CH3O(ads) layer on NiSi(010) (Ni/Si-term., b < a < c), surface cell area 1.16 nm²
functional: r2SCAN+rVV10//rev-vdW-DF2
remark: not checked against measurements; the surface itself rearranges; may be far too high, as forms that rebuild the surface were set aside
mean formation energy per adsorbate at 10.4 per nm², referenced to CH4(g), H2O(g) and H2(g): 0.37 eV

a-InGaZnO4 at a low density of 5.24 g/cm³, O atom (bonded to 2 In, 1 Ga and 1 Zn at 1.91 to 2.35 Å), pristine structure from quench run 2
functional: r²SCAN
remark: such values missed their lab check; a learned potential made the glass
C_Q (e²qQ/h) of ¹⁷O: 3.62 MHz
EFG asymmetry parameter η: 0.12

InCuY (P-62m), r2SCAN lattice parameters and atomic positions
functional: HSE
Sharvin conductance per unit area through the (0001) plane: 0.578 ×10¹⁵ S/m²
Sharvin conductance per unit area through the (10-10) plane: 0.239 ×10¹⁵ S/m²
Sharvin conductance per unit area through the (11-20) plane: 0.239 ×10¹⁵ S/m²
Sharvin conductance per unit area through the (10-11) plane: 0.529 ×10¹⁵ S/m²

H-covered InP(001)-2×2, reaction H(g) + H* → H2(g) (abstraction by a radical) at a surface P atom, one H on each dimer, 1.39 nm² cell
functional: rev-vdW-DF2//r2SCAN+rVV10
remark: not checked against measurements
reaction energy from separated reactants to separated products: -1.50 eV
pre-desorption reaction energy, from separated reactants to adsorbed products: -1.57 eV
desorption energy E_des (gaseous product): 0.08 eV